Relaxed structures from a DFT study of interstitial Al at the 90° Shockley partial in Si (Fd-3m)

They can include metastable forms and reference structures, such as a clean host or a free molecule. Learned potentials proposed many of the starting structures, and made any amorphous part.

The defect in the dipole's cell (AlSi576, charge +2, net moment 1 μB), relaxed in r2SCAN:
577
Lattice="18.8433 -18.9121 -0.0004 21.0148 18.9121 -0.0003 0 0 15.3992" pbc="T T T"
Si 23.078 -12.994 0.044
Si 18.668 -12.203 0.041
Si 25.254 -12.166 0.035
Si 11.929 -9.844 0.034
Si 14.168 -9.045 0.001
Si 9.705 -5.786 0.048
Si 30.72 5.806 0.047
Si 26.256 9.061 0
Si 28.495 9.861 0.034
Si 15.18 12.161 0.036
Si 21.757 12.211 0.042
Si 17.351 13.004 0.047
Si 21.005 -16.152 0.105
Si 16.557 -15.346 0.096
Si 16.453 -12.987 0.05
Si 7.475 -6.653 0.054
Si 9.695 -3.37 0.069
Si 31.796 -2.874 0.139
Si 5.067 -2.748 0.112
Si 35.36 2.764 0.11
Si 8.646 2.895 0.128
Si 30.732 3.391 0.066
Si 4.339 3.565 0.103
Si 32.951 6.67 0.053
Si 23.972 13 0.051
Si 17.248 15.355 0.102
Si 23.871 15.359 0.097
Si 19.425 16.164 0.106
Si 37.949 -0.391 0.198
Si 2.481 0.403 0.199
Si 4.738 -0.393 0.265
Si 35.694 0.409 0.263
Si 31.365 -0.586 0.522
Si 9.089 0.617 0.534
Si 29.103 -0.488 1.4
Si 11.359 0.627 1.422
Si 15.743 -0.395 1.687
Si 22.412 -0.381 1.747
Si 18.005 0.396 1.748
Si 24.673 0.414 1.685
Si 26.242 -5.965 1.842
Al 28.589 -5.225 1.827
Si 26.408 -3.566 1.803
Si 13.147 -3.472 1.822
Si 19.893 -3.539 1.823
Si 28.647 -2.765 1.794
Si 15.447 -2.74 1.816
Si 22.128 -2.729 1.812
Si 18.287 2.745 1.811
Si 24.973 2.759 1.815
Si 11.777 2.908 1.782
Si 27.272 3.492 1.82
Si 13.991 3.593 1.799
Si 20.522 3.552 1.822
Si 14.057 5.931 1.84
Si 21.925 -9.86 1.916
Si 15.291 -9.836 1.93
Si 28.518 -9.814 1.866
Si 17.523 -9.054 1.917
Si 24.127 -9.077 1.906
Si 30.773 -6.809 1.859
Si 17.552 -6.691 1.874
Si 24.032 -6.743 1.861
Si 13.083 -5.852 1.879
Si 19.783 -5.898 1.864
Si 20.633 5.91 1.864
Si 27.339 5.872 1.878
Si 16.262 6.7 1.863
Si 22.865 6.702 1.873
Si 9.685 6.781 1.859
Si 16.289 9.043 1.907
Si 22.9 9.065 1.917
Si 11.9 9.783 1.866
Si 25.131 9.85 1.93
Si 18.484 9.853 1.917
Si 17.693 -16.142 2.029
Si 19.89 -15.352 2.022
Si 13.091 -13.012 1.984
Si 19.778 -12.999 1.972
Si 15.318 -12.207 1.97
Si 21.976 -12.211 1.964
Si 10.814 -9.022 1.96
Si 10.826 -6.617 1.961
Si 32.944 -5.97 1.969
Si 6.319 -5.885 1.984
Si 32.877 -3.643 2.045
Si 6.245 -3.513 2.023
Si 35.006 -2.751 2.04
Si 8.465 -2.649 2.03
Si 31.961 2.669 2.029
Si 5.436 2.766 2.039
Si 34.184 3.529 2.022
Si 7.565 3.654 2.041
Si 7.503 5.986 1.967
Si 29.597 6.634 1.96
Si 29.61 9.039 1.96
Si 18.448 12.207 1.965
Si 25.108 12.22 1.97
Si 20.645 13.005 1.973
Si 20.537 15.36 2.023
Si 22.733 16.153 2.029
Si 1.411 -0.399 2.117
Si 39.018 0.411 2.117
Si 34.632 -0.406 2.214
Si 5.805 0.42 2.213
Si 8.085 -0.312 2.393
Si 32.354 0.332 2.396
Si 12.373 -0.305 3.417
Si 28.045 0.337 3.429
Si 25.753 -0.387 3.581
Si 14.667 0.405 3.587
Si 16.548 -3.538 3.747
Si 23.191 -3.527 3.738
Si 18.809 -2.748 3.744
Si 25.414 -2.732 3.734
Si 12.024 -2.646 3.739
Si 19.081 -0.398 3.679
Si 21.336 0.412 3.679
Si 14.999 2.748 3.716
Si 28.401 2.676 3.739
Si 21.609 2.763 3.743
Si 17.221 3.538 3.74
Si 23.869 3.552 3.746
Si 10.773 3.752 3.733
Si 18.63 -9.844 3.848
Si 25.216 -9.832 3.842
Si 20.845 -9.053 3.839
Si 27.421 -9.075 3.791
Si 27.408 -6.751 3.797
Si 14.194 -6.665 3.808
Si 20.862 -6.695 3.798
Si 16.448 -5.9 3.794
Si 23.07 -5.881 3.806
Si 29.669 -3.719 3.773
Si 17.327 5.894 3.783
Si 23.972 5.914 3.793
Si 10.781 6.058 3.774
Si 12.999 6.732 3.769
Si 19.541 6.699 3.794
Si 26.225 6.681 3.808
Si 13.013 9.054 3.794
Si 19.575 9.057 3.837
Si 15.208 9.83 3.836
Si 21.789 9.852 3.847
Si 16.557 -15.346 3.946
Si 16.453 -12.987 3.901
Si 23.078 -12.995 3.896
Si 18.668 -12.203 3.892
Si 25.254 -12.167 3.887
Si 11.929 -9.845 3.884
Si 14.167 -9.046 3.851
Si 7.475 -6.653 3.904
Si 29.696 -6.087 3.871
Si 9.705 -5.786 3.898
Si 9.695 -3.37 3.919
Si 30.733 3.389 3.918
Si 30.719 5.805 3.897
Si 32.95 6.669 3.903
Si 26.256 9.061 3.85
Si 28.495 9.861 3.884
Si 15.181 12.162 3.891
Si 21.757 12.211 3.892
Si 17.352 13.004 3.895
Si 23.972 13 3.9
Si 23.871 15.359 3.946
Si 21.005 -16.152 3.956
Si 31.809 -2.876 3.982
Si 5.067 -2.748 3.961
Si 37.949 -0.392 4.049
Si 2.481 0.403 4.049
Si 35.36 2.762 3.961
Si 8.646 2.894 3.978
Si 4.339 3.565 3.954
Si 17.249 15.355 3.957
Si 19.425 16.164 3.957
Si 4.738 -0.393 4.114
Si 35.694 0.408 4.117
Si 31.34 -0.601 4.382
Si 9.089 0.616 4.384
Si 29.07 -0.611 5.271
Si 11.359 0.626 5.272
Si 15.743 -0.395 5.536
Si 24.676 0.408 5.537
Si 22.413 -0.383 5.597
Si 18.005 0.396 5.598
Si 11.777 2.908 5.632
Si 13.991 3.593 5.649
Si 28.518 -9.806 5.722
Si 17.55 -6.692 5.725
Si 24.155 -6.703 5.717
Si 13.083 -5.852 5.729
Si 19.781 -5.898 5.72
Si 26.356 -5.915 5.711
Si 26.423 -3.581 5.661
Si 13.147 -3.472 5.672
Si 19.896 -3.54 5.672
Si 28.632 -2.886 5.66
Si 15.447 -2.74 5.666
Si 22.132 -2.731 5.664
Si 18.286 2.745 5.661
Si 24.974 2.754 5.663
Si 27.273 3.49 5.673
Si 20.522 3.551 5.672
Si 14.057 5.931 5.691
Si 20.633 5.91 5.714
Si 27.339 5.87 5.728
Si 16.262 6.7 5.713
Si 22.865 6.702 5.723
Si 9.683 6.789 5.709
Si 11.908 9.773 5.722
Si 13.09 -13.013 5.834
Si 19.782 -12.995 5.823
Si 15.317 -12.207 5.82
Si 21.98 -12.202 5.814
Si 15.29 -9.837 5.78
Si 21.938 -9.849 5.768
Si 17.522 -9.054 5.768
Si 10.814 -9.022 5.81
Si 24.135 -9.045 5.761
Si 30.801 -6.831 5.81
Si 10.826 -6.618 5.811
Si 32.955 -5.975 5.829
Si 6.319 -5.885 5.834
Si 7.504 5.986 5.819
Si 29.597 6.634 5.811
Si 16.289 9.043 5.758
Si 29.61 9.038 5.81
Si 22.9 9.065 5.767
Si 25.131 9.849 5.78
Si 18.483 9.853 5.767
Si 18.448 12.206 5.815
Si 25.108 12.22 5.819
Si 20.644 13.004 5.822
Si 17.694 -16.141 5.879
Si 19.891 -15.35 5.872
Si 32.867 -3.646 5.904
Si 6.244 -3.514 5.873
Si 34.996 -2.753 5.89
Si 8.465 -2.649 5.88
Si 31.961 2.664 5.879
Si 5.436 2.765 5.889
Si 34.183 3.527 5.872
Si 7.565 3.654 5.891
Si 20.537 15.359 5.874
Si 22.734 16.153 5.879
Si 1.411 -0.4 5.967
Si 39.018 0.412 5.967
Si 34.625 -0.408 6.064
Si 5.804 0.419 6.063
Si 8.084 -0.312 6.243
Si 32.345 0.326 6.243
Si 12.373 -0.304 7.267
Si 28.047 0.32 7.267
Si 25.754 -0.391 7.436
Si 14.668 0.405 7.436
Si 19.082 -0.398 7.529
Si 21.337 0.411 7.529
Si 27.416 -9.057 7.645
Si 20.879 -6.692 7.644
Si 27.422 -6.74 7.627
Si 29.633 -6.045 7.647
Si 16.448 -5.9 7.645
Si 23.093 -5.885 7.635
Si 29.659 -3.743 7.594
Si 16.549 -3.537 7.596
Si 23.196 -3.529 7.591
Si 18.811 -2.748 7.593
Si 25.415 -2.732 7.575
Si 12.023 -2.645 7.59
Si 14.999 2.747 7.565
Si 28.402 2.662 7.586
Si 21.609 2.762 7.593
Si 17.221 3.538 7.59
Si 23.87 3.55 7.595
Si 10.772 3.754 7.582
Si 17.327 5.894 7.633
Si 23.972 5.912 7.642
Si 10.78 6.058 7.623
Si 13.001 6.727 7.623
Si 19.541 6.699 7.643
Si 23.078 -12.996 7.745
Si 18.669 -12.202 7.741
Si 25.251 -12.165 7.737
Si 11.928 -9.845 7.734
Si 18.633 -9.842 7.697
Si 25.22 -9.833 7.688
Si 14.167 -9.045 7.701
Si 20.848 -9.05 7.687
Si 14.194 -6.665 7.659
Si 9.704 -5.786 7.748
Si 30.719 5.802 7.747
Si 26.225 6.679 7.658
Si 13.013 9.045 7.651
Si 19.575 9.057 7.687
Si 26.256 9.06 7.7
Si 15.206 9.83 7.687
Si 21.789 9.851 7.697
Si 28.494 9.86 7.734
Si 15.191 12.163 7.749
Si 21.758 12.211 7.741
Si 17.358 13.004 7.749
Si 23.971 12.999 7.75
Si 21.005 -16.153 7.805
Si 16.556 -15.346 7.796
Si 16.454 -12.987 7.75
Si 7.474 -6.653 7.753
Si 9.694 -3.37 7.769
Si 31.782 -2.879 7.834
Si 5.067 -2.749 7.812
Si 35.36 2.762 7.81
Si 8.646 2.894 7.828
Si 30.731 3.386 7.767
Si 4.338 3.564 7.803
Si 32.949 6.668 7.753
Si 17.248 15.355 7.806
Si 23.87 15.359 7.797
Si 19.423 16.165 7.806
Si 37.948 -0.391 7.898
Si 2.481 0.403 7.899
Si 4.737 -0.393 7.964
Si 35.692 0.407 7.964
Si 31.337 -0.601 8.232
Si 9.089 0.616 8.233
Si 29.067 -0.611 9.12
Si 11.359 0.627 9.122
Si 15.744 -0.394 9.386
Si 22.414 -0.383 9.447
Si 18.006 0.396 9.448
Si 24.675 0.411 9.385
Si 26.36 -5.922 9.539
Si 26.432 -3.585 9.499
Si 13.147 -3.472 9.522
Si 19.896 -3.54 9.522
Si 28.642 -2.89 9.482
Si 15.448 -2.739 9.515
Si 22.13 -2.732 9.511
Si 18.287 2.744 9.511
Si 24.974 2.755 9.514
Si 11.775 2.909 9.482
Si 27.275 3.486 9.519
Si 13.992 3.588 9.499
Si 20.522 3.551 9.522
Si 14.059 5.925 9.541
Si 15.292 -9.836 9.63
Si 21.941 -9.848 9.616
Si 28.52 -9.806 9.563
Si 17.523 -9.053 9.617
Si 24.136 -9.041 9.605
Si 30.752 -6.796 9.556
Si 17.556 -6.691 9.573
Si 24.158 -6.698 9.562
Si 13.082 -5.852 9.578
Si 19.789 -5.899 9.564
Si 20.632 5.909 9.564
Si 27.34 5.867 9.577
Si 16.262 6.699 9.563
Si 22.865 6.7 9.573
Si 9.683 6.791 9.558
Si 16.289 9.043 9.606
Si 22.9 9.063 9.617
Si 11.902 9.801 9.563
Si 25.13 9.85 9.629
Si 18.483 9.853 9.617
Si 17.694 -16.14 9.728
Si 19.891 -15.349 9.722
Si 13.091 -13.011 9.683
Si 19.783 -12.994 9.672
Si 15.318 -12.206 9.669
Si 21.98 -12.201 9.663
Si 10.813 -9.022 9.66
Si 10.825 -6.618 9.661
Si 32.926 -5.978 9.667
Si 6.318 -5.885 9.684
Si 32.867 -3.648 9.742
Si 6.244 -3.514 9.723
Si 34.994 -2.753 9.739
Si 8.465 -2.649 9.73
Si 31.961 2.667 9.728
Si 5.435 2.765 9.739
Si 34.183 3.529 9.721
Si 7.565 3.655 9.741
Si 7.505 5.986 9.667
Si 29.597 6.633 9.659
Si 29.61 9.037 9.659
Si 18.454 12.206 9.665
Si 25.107 12.22 9.669
Si 20.648 13.004 9.674
Si 20.535 15.359 9.724
Si 22.732 16.153 9.73
Si 1.411 -0.4 9.817
Si 39.018 0.412 9.816
Si 34.625 -0.408 9.912
Si 5.804 0.419 9.913
Si 8.084 -0.312 10.093
Si 32.346 0.331 10.086
Si 12.373 -0.305 11.116
Si 28.047 0.322 11.111
Si 25.755 -0.389 11.283
Si 14.668 0.405 11.287
Si 29.632 -6.041 11.44
Si 29.658 -3.738 11.426
Si 16.55 -3.537 11.447
Si 23.197 -3.529 11.438
Si 18.811 -2.748 11.443
Si 25.415 -2.73 11.406
Si 12.024 -2.646 11.439
Si 19.082 -0.398 11.379
Si 21.337 0.411 11.378
Si 14.999 2.747 11.417
Si 28.402 2.664 11.436
Si 21.61 2.762 11.443
Si 17.221 3.538 11.44
Si 23.87 3.55 11.445
Si 10.771 3.755 11.433
Si 18.634 -9.842 11.546
Si 25.22 -9.832 11.532
Si 27.415 -9.057 11.486
Si 14.167 -9.045 11.55
Si 20.848 -9.05 11.535
Si 14.194 -6.665 11.507
Si 20.879 -6.692 11.493
Si 27.422 -6.739 11.461
Si 16.448 -5.899 11.491
Si 23.094 -5.884 11.479
Si 17.327 5.894 11.483
Si 23.972 5.913 11.493
Si 10.779 6.06 11.471
Si 13 6.728 11.468
Si 19.541 6.699 11.494
Si 26.225 6.681 11.504
Si 13.012 9.047 11.481
Si 19.575 9.057 11.537
Si 26.256 9.061 11.549
Si 15.204 9.831 11.535
Si 21.789 9.851 11.547
Si 16.557 -15.345 11.645
Si 16.454 -12.986 11.6
Si 23.079 -12.996 11.594
Si 18.67 -12.201 11.59
Si 25.252 -12.165 11.584
Si 11.928 -9.844 11.583
Si 7.475 -6.653 11.603
Si 9.705 -5.786 11.598
Si 9.694 -3.37 11.618
Si 30.73 3.388 11.615
Si 30.719 5.804 11.596
Si 32.95 6.669 11.602
Si 28.495 9.86 11.583
Si 15.188 12.165 11.577
Si 21.758 12.211 11.593
Si 17.356 13.005 11.593
Si 23.972 12.999 11.601
Si 23.871 15.359 11.646
Si 21.005 -16.153 11.655
Si 31.781 -2.878 11.674
Si 5.067 -2.748 11.661
Si 37.949 -0.391 11.747
Si 2.481 0.403 11.748
Si 35.36 2.763 11.659
Si 8.646 2.894 11.678
Si 4.338 3.565 11.653
Si 17.244 15.356 11.654
Si 19.421 16.164 11.658
Si 4.737 -0.393 11.814
Si 35.694 0.409 11.81
Si 31.342 -0.6 12.075
Si 9.089 0.616 12.083
Si 29.074 -0.604 12.964
Si 11.359 0.626 12.972
Si 15.744 -0.396 13.237
Si 24.676 0.409 13.232
Si 30.803 -6.823 13.3
Si 26.423 -3.579 13.339
Si 28.631 -2.884 13.309
Si 22.414 -0.382 13.297
Si 18.006 0.396 13.298
Si 11.776 2.908 13.331
Si 28.517 -9.802 13.405
Si 24.136 -9.044 13.449
Si 17.55 -6.691 13.421
Si 24.156 -6.703 13.408
Si 13.083 -5.852 13.428
Si 19.781 -5.898 13.407
Si 26.356 -5.913 13.368
Si 13.147 -3.472 13.372
Si 19.897 -3.54 13.373
Si 15.447 -2.74 13.365
Si 22.134 -2.73 13.359
Si 18.287 2.744 13.361
Si 24.975 2.755 13.365
Si 27.272 3.496 13.363
Si 13.991 3.594 13.35
Si 20.522 3.551 13.372
Si 14.056 5.932 13.391
Si 20.633 5.91 13.413
Si 27.339 5.874 13.425
Si 16.262 6.7 13.413
Si 22.865 6.702 13.423
Si 9.683 6.792 13.409
Si 11.907 9.779 13.406
Si 13.091 -13.01 13.533
Si 19.782 -12.994 13.521
Si 15.318 -12.206 13.518
Si 21.981 -12.202 13.512
Si 15.291 -9.836 13.479
Si 21.939 -9.849 13.464
Si 17.522 -9.053 13.465
Si 10.814 -9.021 13.509
Si 10.826 -6.617 13.51
Si 32.952 -5.971 13.511
Si 6.319 -5.885 13.534
Si 7.504 5.987 13.514
Si 29.597 6.635 13.509
Si 16.288 9.043 13.454
Si 29.61 9.039 13.509
Si 22.9 9.065 13.467
Si 25.131 9.849 13.479
Si 18.482 9.853 13.467
Si 18.447 12.207 13.514
Si 25.108 12.22 13.52
Si 20.643 13.004 13.524
Si 17.694 -16.14 13.578
Si 19.892 -15.349 13.572
Si 32.858 -3.642 13.587
Si 6.244 -3.513 13.573
Si 34.991 -2.753 13.591
Si 8.465 -2.649 13.58
Si 31.962 2.672 13.576
Si 5.436 2.766 13.588
Si 34.185 3.531 13.571
Si 7.565 3.655 13.59
Si 20.537 15.359 13.572
Si 22.733 16.153 13.579
Si 1.411 -0.399 13.667
Si 39.018 0.413 13.666
Si 34.632 -0.405 13.76
Si 5.805 0.42 13.763
Si 8.085 -0.312 13.943
Si 32.356 0.337 13.925
Si 28.038 0.346 14.935
Si 12.373 -0.305 14.966
Si 25.753 -0.384 15.137
Si 14.668 0.405 15.136
Si 29.705 -6.092 15.215
Si 19.081 -0.398 15.229
Si 21.336 0.412 15.228
Si 27.422 -9.072 15.344
Si 20.861 -6.695 15.338
Si 27.408 -6.748 15.291
Si 16.448 -5.9 15.342
Si 23.069 -5.88 15.307
Si 29.665 -3.719 15.255
Si 16.549 -3.538 15.296
Si 23.193 -3.526 15.293
Si 18.81 -2.748 15.292
Si 25.416 -2.73 15.251
Si 12.024 -2.646 15.289
Si 14.999 2.748 15.265
Si 28.4 2.682 15.282
Si 21.609 2.763 15.293
Si 17.221 3.538 15.289
Si 23.87 3.552 15.295
Si 10.773 3.753 15.282
Si 17.327 5.894 15.332
Si 23.972 5.914 15.343
Si 10.78 6.058 15.319
Si 12.999 6.735 15.321
Si 19.541 6.699 15.343
Si 13.012 9.057 15.338
Si 18.63 -9.844 15.396
Si 25.217 -9.831 15.378
Si 20.845 -9.053 15.383
Si 14.195 -6.665 15.357
Si 26.225 6.681 15.356
Si 19.575 9.057 15.386
Si 15.207 9.829 15.386
Si 21.789 9.852 15.397
